{"compound": "antipolar orthorhombic Pbca HfO2 with an erbium cation fraction of 12.5% and a compensating oxygen-vacancy concentration of 3.12% of O sites", "system": "fully relaxed Hf28Er4O62 supercell, one special quasi-random structure", "method": "DFT-PBEsol", "remark": "not checked against measurements", "shortest axis of the pseudocubic unit cell [Å]": 5.036, "second-longest pseudocubic lattice parameter [Å]": 5.103, "max(a_pc, b_pc, c_pc) [Å]": 5.237}
{"compound": "O-deficient monoclinic HfO2 (P21/c) with 1.56% of O sites vacant and uncompensated", "system": "sharing the in-plane lattice of the polar phase's (001) film at +2% biaxial strain, in the orientation where its own energy is lowest, Hf32O63 computational cell", "method": "DFT-r2SCAN", "remark": "not checked against measurements", "shortest axis of the pseudocubic unit cell [Å]": 5.127, "second-longest pseudocubic lattice parameter [Å]": 5.130, "max(a_pc, b_pc, c_pc) [Å]": 5.349}
{"compound": "tetragonal (P42/nmc) HfO2 with Ba on 3.12% of the cation sites and compensating vacancies on 1.56% of the O sites", "system": "clamped to the polar phase's (111) plane at +3% biaxial strain, in its own lowest orientation, one quasi-random Hf31BaO63 cell", "method": "DFT (LDA)", "remark": "not checked against measurements; the tetragonal cell is distorted, and is tetragonal only on average", "shortest axis of the pseudocubic unit cell [Å]": 5.079, "second-longest pseudocubic lattice parameter [Å]": 5.096, "max(a_pc, b_pc, c_pc) [Å]": 5.175}
{"compound": "antipolar orthorhombic Pbca ZrO2 with a scandium cation fraction of 6.25% and a compensating oxygen-vacancy concentration of 1.56% of O sites", "system": "lattice-matched to the polar phase's (111) plane under -1% biaxial strain, own minimum-energy orientation, cation disorder from a single Zr30Sc2O63 SQS", "method": "DFT (LDA)", "remark": "not checked against measurements", "shortest axis of the pseudocubic unit cell [Å]": 4.970, "second-longest pseudocubic lattice parameter [Å]": 5.033, "max(a_pc, b_pc, c_pc) [Å]": 5.178}
{"compound": "Al-doped tetragonal (P42/nmc) Hf0.5Zr0.5O2 with Al on 6.25% of cation sites and compensating vacancies on 1.56% of O sites", "system": "lattice-matched to the polar phase's (001) plane under 0% biaxial strain, own minimum-energy orientation, cation disorder from a single Hf15Zr15Al2O63 SQS", "method": "DFT (LDA)", "remark": "not checked against measurements; the tetragonal cell is distorted, and is tetragonal only on average", "shortest axis of the pseudocubic unit cell [Å]": 4.977, "second-longest pseudocubic lattice parameter [Å]": 5.012, "max(a_pc, b_pc, c_pc) [Å]": 5.179}
{"compound": "tetragonal (P42/nmc) ZrO2 with Mg on 3.12% of the cation sites and W on 3.12% of the cation sites", "system": "stress-free, one quasi-random Zr30MgWO64 cell", "method": "r2SCAN+rVV10", "remark": "not checked against measurements", "shortest axis of the pseudocubic unit cell [Å]": 5.079, "second-longest pseudocubic lattice parameter [Å]": 5.081, "max(a_pc, b_pc, c_pc) [Å]": 5.220}
{"compound": "monoclinic (P21/c) HfO2 with Lu on 18.8% of the cation sites and compensating vacancies on 4.69% of the O sites", "system": "stress-free, one quasi-random Hf26Lu6O61 cell", "method": "r2SCAN+rVV10", "remark": "not checked against measurements", "shortest axis of the pseudocubic unit cell [Å]": 5.154, "second-longest pseudocubic lattice parameter [Å]": 5.183, "max(a_pc, b_pc, c_pc) [Å]": 5.301}
{"compound": "antipolar orthorhombic Pbca Hf0.5Zr0.5O2 with a titanium cation fraction of 25%", "system": "fully relaxed Hf12Zr12Ti8O64 supercell, one special quasi-random structure", "method": "r2SCAN+rVV10", "remark": "not checked against measurements", "shortest axis of the pseudocubic unit cell [Å]": 4.930, "second-longest pseudocubic lattice parameter [Å]": 5.001, "max(a_pc, b_pc, c_pc) [Å]": 5.172}
{"compound": "HfO2 in the monoclinic P21/c phase with cation-site fractions of 6.25% Y and 3.12% Ti and a compensating O-site vacancy fraction of 1.56%", "system": "fully relaxed Hf29Y2TiO63 supercell, one special quasi-random structure", "method": "DFT-r2SCAN", "remark": "not checked against measurements", "shortest axis of the pseudocubic unit cell [Å]": 5.141, "second-longest pseudocubic lattice parameter [Å]": 5.188, "max(a_pc, b_pc, c_pc) [Å]": 5.300}
{"compound": "tetragonal (P42/nmc) ZrO2 with N on 3.12% of the anion sites and H on 3.12% of the anion sites", "system": "Zr32O60N2H2 cell at its equilibrium lattice parameters", "method": "DFT (LDA)", "remark": "not checked against measurements", "shortest axis of the pseudocubic unit cell [Å]": 5.028, "second-longest pseudocubic lattice parameter [Å]": 5.034, "max(a_pc, b_pc, c_pc) [Å]": 5.094}
{"compound": "monoclinic Hf0.5Zr0.5O2, space group P21/c, doped with magnesium (3.12% of cation sites) and containing 1.56% compensating oxygen vacancies", "system": "lattice-matched to the polar phase's (111) plane under +2% biaxial strain, own minimum-energy orientation, cation disorder from a single Zr16Hf15MgO63 SQS", "method": "DFT (LDA)", "remark": "not checked against measurements", "shortest axis of the pseudocubic unit cell [Å]": 4.911, "second-longest pseudocubic lattice parameter [Å]": 5.054, "max(a_pc, b_pc, c_pc) [Å]": 5.278}
{"compound": "monoclinic (P21/c) Hf0.5Zr0.5O2 where Gd occupies 3.12% of the cation sites and F occupies 1.56% of the anion sites", "system": "fully relaxed Zr16Hf15GdO63F supercell, one special quasi-random structure", "method": "DFT-r2SCAN", "remark": "not checked against measurements", "shortest axis of the pseudocubic unit cell [Å]": 5.149, "second-longest pseudocubic lattice parameter [Å]": 5.213, "max(a_pc, b_pc, c_pc) [Å]": 5.325}
{"compound": "monoclinic Hf0.5Zr0.5O2, space group P21/c, doped with lanthanum (12.5% of cation sites) and containing 3.12% compensating oxygen vacancies", "system": "lattice-matched to the polar phase's (001) plane under +2% biaxial strain, own minimum-energy orientation, cation disorder from a single Hf14Zr14La4O62 SQS", "method": "DFT (LDA)", "remark": "not checked against measurements", "shortest axis of the pseudocubic unit cell [Å]": 5.158, "second-longest pseudocubic lattice parameter [Å]": 5.169, "max(a_pc, b_pc, c_pc) [Å]": 5.332}
{"compound": "HfO2 in the monoclinic P21/c phase with cation-site fractions of 6.25% Y and 3.12% Ce and a compensating O-site vacancy fraction of 1.56%", "system": "fully relaxed Hf29Y2CeO63 supercell, one special quasi-random structure", "method": "DFT-r2SCAN", "shortest axis of the pseudocubic unit cell [Å]": 5.144, "second-longest pseudocubic lattice parameter [Å]": 5.204, "max(a_pc, b_pc, c_pc) [Å]": 5.312}
{"compound": "oxygen-deficient antipolar Pbca ZrO2 with cation fractions of 6.25% Y and 6.25% Gd compensated by vacancies at 3.12% of the oxygen positions", "system": "fully relaxed Zr28Y2Gd2O62 supercell, one special quasi-random structure", "method": "DFT (LDA)", "remark": "not checked against measurements", "shortest axis of the pseudocubic unit cell [Å]": 5.057, "second-longest pseudocubic lattice parameter [Å]": 5.096, "max(a_pc, b_pc, c_pc) [Å]": 5.180}
{"compound": "tetragonal (P42/nmc) ZrO2 with Sr on 3.12% of the cation sites and compensating vacancies on 1.56% of the O sites", "system": "clamped to the polar phase's (001) plane at 0% biaxial strain, in its own lowest orientation, one quasi-random Zr31SrO63 cell", "method": "DFT (LDA)", "remark": "not checked against measurements", "shortest axis of the pseudocubic unit cell [Å]": 5.021, "second-longest pseudocubic lattice parameter [Å]": 5.039, "max(a_pc, b_pc, c_pc) [Å]": 5.222}
{"compound": "antipolar Pbca HfO2 co-doped with 3.12% Al on the cation sublattice and 1.56% F on the anion sublattice", "system": "fully relaxed Hf31AlO63F supercell, one special quasi-random structure", "method": "DFT-r2SCAN", "remark": "not checked against measurements", "shortest axis of the pseudocubic unit cell [Å]": 4.999, "second-longest pseudocubic lattice parameter [Å]": 5.057, "max(a_pc, b_pc, c_pc) [Å]": 5.222}
{"compound": "polar Pca2₁ ZrO2 containing Al on 6.25% of cation sites together with compensating O-site vacancies on 1.56% of O sites", "system": "lattice-matched to the polar phase's (001) plane under +1% biaxial strain, own minimum-energy orientation, cation disorder from a single Zr30Al2O63 SQS", "method": "DFT-PBEsol", "remark": "not checked against measurements", "shortest axis of the pseudocubic unit cell [Å]": 5.007, "second-longest pseudocubic lattice parameter [Å]": 5.084, "max(a_pc, b_pc, c_pc) [Å]": 5.293}
{"compound": "polar o-HfO2 with 6.25% of the cations replaced by Si", "system": "lattice-matched to the polar phase's (111) plane under 0% biaxial strain, own minimum-energy orientation, cation disorder from a single Hf30Si2O64 SQS", "method": "DFT-PBEsol", "remark": "not checked against measurements", "shortest axis of the pseudocubic unit cell [Å]": 4.978, "second-longest pseudocubic lattice parameter [Å]": 5.006, "max(a_pc, b_pc, c_pc) [Å]": 5.278}
{"compound": "Er-doped tetragonal (P42/nmc) HfO2 with Er on 6.25% of cation sites and compensating vacancies on 1.56% of O sites", "system": "lattice-matched to the polar phase's (111) plane under +2% biaxial strain, own minimum-energy orientation, cation disorder from a single Hf30Er2O63 SQS", "method": "r2SCAN+rVV10", "remark": "not checked against measurements; the tetragonal cell is distorted, and is tetragonal only on average", "shortest axis of the pseudocubic unit cell [Å]": 5.090, "second-longest pseudocubic lattice parameter [Å]": 5.103, "max(a_pc, b_pc, c_pc) [Å]": 5.201}
{"compound": "Bi-doped orthorhombic Pbcn HfO2 with 6.25% of cation sites doped and charge-compensating O vacancies on 1.56% of O sites", "system": "fully relaxed Hf30Bi2O63 supercell, one special quasi-random structure", "method": "r2SCAN+rVV10", "remark": "not checked against measurements", "shortest axis of the pseudocubic unit cell [Å]": 4.966, "second-longest pseudocubic lattice parameter [Å]": 5.192, "max(a_pc, b_pc, c_pc) [Å]": 5.635}
{"compound": "polar o-Hf0.5Zr0.5O2 with 6.25% of the cations replaced by Si", "system": "lattice-matched to the polar phase's (001) plane under -1% biaxial strain, own minimum-energy orientation, cation disorder from a single Hf15Zr15Si2O64 SQS", "method": "r2SCAN+rVV10", "remark": "not checked against measurements", "shortest axis of the pseudocubic unit cell [Å]": 4.973, "second-longest pseudocubic lattice parameter [Å]": 5.044, "max(a_pc, b_pc, c_pc) [Å]": 5.241}
{"compound": "antipolar orthorhombic Pbca Hf0.5Zr0.5O2 with a zinc cation fraction of 6.25% and a compensating oxygen-vacancy concentration of 3.12% of O sites", "system": "fully relaxed Hf15Zr15Zn2O62 supercell, one special quasi-random structure", "method": "DFT (LDA)", "remark": "not checked against measurements", "shortest axis of the pseudocubic unit cell [Å]": 4.959, "second-longest pseudocubic lattice parameter [Å]": 5.035, "max(a_pc, b_pc, c_pc) [Å]": 5.177}
{"compound": "Ge:Hf0.5Zr0.5O2, tetragonal P42/nmc, 3.12% cation-site substitution with 1.56% O-site vacancies that are not charge-compensated", "system": "fully relaxed Zr16Hf15GeO63 supercell, one special quasi-random structure", "method": "DFT-r2SCAN", "remark": "not checked against measurements; the tetragonal cell is distorted, and is tetragonal only on average", "shortest axis of the pseudocubic unit cell [Å]": 5.082, "second-longest pseudocubic lattice parameter [Å]": 5.088, "max(a_pc, b_pc, c_pc) [Å]": 5.213}